Calculated properties

amorphous oxide with a metal composition of In:Ga:Zn = 1:3:6, Ga atom (bonded to 4 O at 1.83 to 1.92 Å), defect-free, quenched sample 8; LAK on r2SCAN geometries (remark: such values missed their lab check; a learned potential made the glass); C_Q(⁷¹Ga) 15.7 MHz
(Mg, Mo)-codoped t-HfO₂ (P42/nmc) with dopants on 6.25% and 6.25% of cation sites, respectively, stress-free, one quasi-random Hf28Mg2Mo2O64 cell; r2SCAN+rVV10 (remark: not checked against measurements; the tetragonal cell is distorted, and is tetragonal only on average); shortest lattice parameter of the pseudocubic cell 5.055 Å; middle pseudocubic lattice parameter 5.061 Å; longest cell edge in the pseudocubic setting 5.162 Å
an adlayer of CH3C on Al-terminated Ni2Al3(10-11), 1.21 nm² cell; rev-vdW-DF2 (remark: not checked against measurements); ΔEf per adsorbate at 0.8 nm^-2 vs. CH₄(g) and H₂(g), mean 0.95 eV; ΔEf per adsorbate at 4.1 nm^-2 vs. CH₄(g) and H₂(g), mean 1.12 eV; ΔEf per adsorbate at 5.0 nm^-2 vs. CH₄(g) and H₂(g), mean 1.36 eV; ΔEf per adsorbate at 5.8 nm^-2 vs. CH₄(g) and H₂(g), mean 1.53 eV; ΔEf per adsorbate at 8.3 nm^-2 vs. CH₄(g) and H₂(g), mean 1.95 eV
Pd(100) surface carrying 13.2 adsorbed chlorine atoms per nm², with no termination before adsorption, 1.21 nm² cell; r2SCAN+rVV10 (remark: a rebuilt layer, which a real surface needn't reach; from a provisional projection; its electronic state is in doubt; r2SCAN+rVV10's magnetism here may be an artefact); ⟨ICOHP⟩ of Cl–Pd bonds for an added Cl atom bound to 2 Pd with at least one of them over 0.6 Å higher than itself -2.23 eV; bond order (ICOBI) averaged over the bonds from added Cl to its Pd neighbours (2 bonded, one or more over 0.6 Å higher than the Cl) 0.35